[BLYP] zinc-blende ZnO: energy relative to the P42/mnm structure = -11.26 meV/atom